DFT results

compound & space group & system & method & remark & result \\
\hline
Fe$_6$AlGe (iron aluminum germanide) & P$\bar{6}$m2 & - & PBEsol & - & D(E) averaged from about 0.4 eV below to about 0.4 eV above E$_F$ 0.851 states/eV per atom; spin polarisation of the electronic states near the Fermi level -14.89 %; maximum spin magnetic moment on a single atom 2.134 μB \\
NbMo$_2$CrC$_2$ (niobium molybdenum chromium carbide) & P3m1 & Nb-site Ta, 1 in every 4 substituted & PBEsol & doubtful: the average over energy may be far from the value at the Fermi level itself, and can even change the other way & D(E) averaged from about 0.4 eV below to about 0.4 eV above E$_F$ 0.580 states/eV per atom \\